DFT results

r2SCAN meta-GGA run on GeNi3 (space group P63/mmc, hexagonal) finished: real part of the dielectric function at 633 nm = -6.0, imaginary part of the dielectric function at 633 nm = 19
r2SCAN meta-GGA run on AuScZn2 (space group Fm-3m, cubic) finished: reflectance at 450 nm = 37 %, reflectance at 550 nm = 51 %, reflectance at 633 nm = 54 %, reflectance at 650 nm = 54 %
r2SCAN meta-GGA run on PdRhScZr (space group F-43m, cubic) finished: C11 = 181 GPa, C12 = 131 GPa, C44 = 44.9 GPa
r2SCAN meta-GGA run on Au3Mn (space group P4/mmm, tetragonal) finished: mean Mn Bader volume = 11.0 Å^3, mean Au Bader volume = 19.1 Å^3
r2SCAN+U run on NiRhO4 (space group Cmmm) finished: plasma frequency = 3.02 eV, r.m.s. Fermi speed = 2.79 ×10⁵ m/s, product of electrical resistivity ρ and carrier mean free path λ = 17.2 ×10⁻¹⁶ Ω m², ħω_p,min = 2.05 eV, maximum Drude plasma frequency = 3.50 eV, ρλ product along the best axis = 13.3 ×10⁻¹⁶ Ω m²
r2SCAN+U run on BCoH2O6P (space group P3121, trigonal) finished: θCW = 3.7 K
r2SCAN meta-GGA run on Al4Ca2CuPt3 (space group P-4m2, tetragonal) finished: interband contribution to ε2 at 3 eV = 4.4, interband contribution to ε2 at 5 eV = 6.2
HSE06 hybrid DFT run on C12H14N2O8S2 (space group P21/c, monoclinic) finished: calculated electronic band gap = 4.7 eV
r2SCAN+U run on Ba2LaPuO6 (space group P21/c) finished: calculated electronic band gap = 2.1 eV
r2SCAN+U+rVV10 run on MnGaIBr4 (space group P-1) finished: occupied I 5p band center relative to the valence band maximum = -1.33 eV, number of 4p electrons per bromine atom in filled states = 5.3, occupied Br 4p band center relative to the valence band maximum = -2.73 eV
r2SCAN+rVV10 run on As7In8Sb (space group F-43m, cubic) finished: mean In Bader volume = 24.0 Å^3, mean Sb Bader volume = 38.6 Å^3, mean As Bader volume = 33.2 Å^3
r2SCAN meta-GGA run on Al2Sc9Zr (space group P4/mmm, tetragonal) finished: largest on-site spin moment (sphere-integrated) = 0.51 μ_B
r2SCAN+U run on Cu2O9PbSe3 (space group P-1, triclinic) finished: number of 4p electrons per selenium atom in filled states = 2.1, occupied Se 4p band center relative to the valence band maximum = -4.91 eV, number of 2p electrons per oxygen atom in filled states = 4.9, occupied O 2p band center relative to the valence band maximum = -2.96 eV
r2SCAN+rVV10 shifted to the HSE06 gap run on C8H17N5O5Zn (space group C2, monoclinic) finished: energy at which direct absorption first reaches 1 per micrometre = 6.90 eV, calculated offset of the absorption onset above the band gap = 0.84 eV, energy at which direct absorption first reaches 10 per micrometre = 7.24 eV, α at 589 nm (direct transitions only) = 0.00 per μm, ideal solar cell efficiency η (thickness L = 0.5 μm, direct absorption) = 0.0 %
r2SCAN meta-GGA run on NaLiUSe3 (space group C2/m) finished: U-site μ_spin magnitude (incl. SOC) = 1.89 μ_B, net spin magnetic moment including spin–orbit interaction = 1.89 μB per formula unit
r2SCAN+U run on F5K2V (space group Immm, orthorhombic) finished: slope of Eg versus pressure = 0.1 meV/GPa, calculated band gap volume deformation potential = 0.00 eV, calculated dE_g^dir/d ln V = -0.04 eV, d ln M/d ln V = 0.03, B = 37.5 GPa
r2SCAN+rVV10 run on C9H10N2S (space group P-1) finished: mean C Bader volume = 9.2 Å^3, mean H Bader volume = 6.0 Å^3, mean N Bader volume = 12.9 Å^3, mean S Bader volume = 31.2 Å^3
r2SCAN+rVV10 run on Ag2MgSbSe4 (space group I-4, tetragonal) finished: calculated electronic band gap = 0.0 eV
r2SCAN+rVV10 run on AlCl5Cs2 (space group P21/c, monoclinic) finished: mean Cs Bader volume = 38.7 Å^3, mean Al Bader volume = 4.5 Å^3, mean Cl Bader volume = 36.1 Å^3
r2SCAN+rVV10 run on AgAs2Rb5 (space group P63/mmc, hexagonal) finished: number of 4p electrons per arsenic atom in filled states = 4.6, occupied As 4p band center relative to the valence band maximum = -0.81 eV
r2SCAN meta-GGA run on PdRhZr (space group Cm, monoclinic) finished: V/N = 16 A^3/atom
r2SCAN+rVV10 run on Na2CePa2Se6 (space group C2/m) finished: V/N = 29 A^3/atom
r2SCAN meta-GGA run on C3Ti4 (space group R-3m, rhombohedral) finished: average Ti Bader charge = 1.44 e, average C Bader charge = -1.92 e
r2SCAN meta-GGA run on CTi2ZnZr (space group P4/mmm, tetragonal) finished: dNN(Ti–C) = 2.09 Å, dNN(Zr–C) = 2.24 Å, dNN(Zr–Zn) = 2.96 Å